DFT results

PET-MAD-S 1.6 (machine-learned potential) predicts that GeSiN2O (Cm) (-1.5% uniaxial strain along [100]) has a strain energy of 1.636 meV per atom and a uniaxial stress (tension positive) of -2.674 GPa.
PET-OMat-S (machine-learned potential) gives Na₆CSe (R3̄m) an E_form of 0.1 eV atom⁻¹.
EAM (force field) predicts that the Pt-Ag-Cu compound PtAgCu₂ (C2/m) (remark: without LO-TO splitting) has a maximum zone-center phonon frequency (no LO-TO splitting) of 240 1/cm.
PET-MAD-S 1.6 (machine-learned potential) gives CuPt-ordered GaAs₀.₅Sb₀.₅ an E_form of -0.3 eV atom⁻¹.
DFT (PBE) predicts that PbZrO₂Se (P4/mmm) (at a pressure of 5 GPa) has a volumetric strain of -4.738 %.
DFT (PBEsol) predicts that ordered InP₀.₅As₀.₅ (P4̄m2) ((001) plane strained biaxially by +2.4%) has an a-axis length of 4.333 angstrom, a lattice parameter c of 5.820 angstrom, a mass density of 5.098 g/cm3, a mean nearest-neighbor separation of 2.596 angstrom, a shortest As–neighbor distance in the first coordination shell of 2.638 angstrom and a distance from As to its farthest first-shell neighbor of 2.638 angstrom.
MACE-MPA-0 (machine-learned potential) gives Nb₂WCN₂ (P3m1) a bulk modulus B of 352 GPa.
DFT (PBEsol) gives Laves phase KBi₂ an E_form of -0.3 eV atom⁻¹.
r2SCAN meta-GGA gives the hafnium titanium vanadium silicide HfTi₂VSi₄ (Pmmm) an a-axis length of 3.595 angstrom, a b-axis length of 4.369 angstrom, a lattice parameter c of 7.522 angstrom, a mass density of 6.149 g/cm3 and a mean nearest-neighbor separation of 2.570 angstrom.
PBE+D3(BJ) predicts that the indium sulfide InS (Fm3̄m) has a density of states within about 0.2 eV of the Fermi energy of 0.489 states/eV per atom, an average Fermi velocity of 7.779 10⁵ m/s, a shear modulus (VRH average) of 16.39 GPa, an isotropic Young's modulus in the Voigt–Reuss–Hill (VRH) scheme of 45.33 GPa, an elastic stiffness coefficient c11 of 86.14 GPa and an elastic stiffness coefficient c12 of 53.67 GPa.
SevenNet-0+D3(BJ) (machine-learned potential) gives Be3ZnO3Se (Pm) (+1.5% uniaxial strain along [100], other dimensions held) a strain energy of 1.036 meV per atom and a uniaxial stress (tension positive) of 1.944 GPa.
DFT (PBE) predicts that NaAg3Cl4 (P-43m) has a bulk modulus B of 26 GPa.
rev-vdW-DF2 gives SbBN₂ (P3̄m1) (+4.5% uniaxial strain parallel to [0001]) a strain averaged over the two transverse directions of -0.036 %.
DFT (PBEsol) predicts that Sb₃N₅ (Cmcm) (-1.2% uniaxial strain parallel to [001]) (remark: doubtful) has a harmonic mean of the directional hole effective masses of 0.784 m0.
rev-vdW-DF2 predicts that the manganese nickel tin sulfide MnNi₂SnS₆ (Cm) ((001) plane strained biaxially by +3%) has an a-axis length of 6.384 angstrom, a b-axis length of 10.90 angstrom, a lattice parameter c of 5.768 angstrom, a mass density of 4.550 g/cm3, a mean nearest-neighbor separation of 2.237 angstrom and a shortest S–neighbor distance in the first coordination shell of 2.082 angstrom.
DFT (PBEsol) gives the Co-Ru-Al compound CoRuAl₂ (P4/mmm) (at a pressure of 6 GPa) a density of states within about 0.2 eV of the Fermi energy of 0.529 states/eV per atom and an average Fermi velocity of 4.094 10⁵ m/s.